formula & case & theory & remark & net areal density of Mo atoms added per cycle at 100 °C [atoms/nm²] & net areal density of Mo atoms added per cycle at 200 °C [atoms/nm²] & net areal density of Mo atoms added per cycle at 400 °C [atoms/nm²] \\
\hline
Mo growth on Mo(321) by thermal ALD, half-cycle A: MoO$_2$I$_2$, half-cycle B: Si$_2$H$_6$ & doses: 10 Pa for 2 s then 100 Pa for 10 s, with 5 s purges & a mean-field microkinetic model on optB88-vdW//rev-vdW-DF2 (worse than guessing on published processes) & this model missed its lab check; every site acts as a step edge in the model; some by-products' volatility is assumed; saturation is unsure, as dense layers rebuild the surface; no growth of Mo, with solid SiO2 favoured; that may be false, as this functional puts deposition too far uphill & 0.00 & 0.00 & 0.00 \\